First-principles data

In9Al2GaSe12 (P31m) was studied in B3LYP (remark: doubtful: it includes the strain energy of another functional's geometry), where its energy of mixing from In3GaSe4 and In3AlSe4 in the P3m1 structure equals -2.449 meV/atom.